Calculated properties

TiSnSr2O6 in P4mm, #99 | PBEsol (remark: doubtful: it includes the strain energy of another functional's geometry) | formation energy per atom -2.8 eV/atom
AlGa2P3 in I-4m2, #119, -1.6% biaxial strain parallel to (001) | r²SCAN | cell volume per atom 20 A^3/atom
HfSiC2 in Cm, #8 | PBEsol | formation energy per atom 0.0 eV/atom
Sn2CGe in P3m1 | PBE+D3 (remark: doubtful) | DOS near EF (about ±0.2 eV) 0.209 states/eV per atom
Ni6FeMn in P4/mmm, #123 | LDA | magnetic moment per atom 1.2 μ_B/atom
VCuP2S6 in C2, #5 | LDA | magnetic moment per atom 0.2 μ_B/atom
ZnSn3O4 in Pmm2, #25, +3% equibiaxial strain in (001), other strain components zero | PBE0@PBE | theoretical smallest valence-to-conduction band gap at the same k-point 3.246 eV
K2Hg2BiSb in P-6m2, at 3 GPa | PBE+D3 (remark: doubtful: it relaxed to a cell whose proportions differ from the given one's by over 8%) | cell volume per atom 28 A^3/atom
TaBiPb2O6 in P4/mmm, #123 | r²SCAN | DOS near EF (about ±0.2 eV) 0.195 states/eV per atom
AlInO3 in R3c, #161, with the lattice vectors of ScAlO3 | PBE | conduction-band effective mass 0.30 m0
Al4AsSb3 in I-42m, #121, -2.4% biaxial strain parallel to (001) | PBE+D3(BJ) | conduction-band effective mass 0.33 m0
ReSSe in P-3m1, #164 | LDA | DOS near EF (about ±0.2 eV) 0.630 states/eV per atom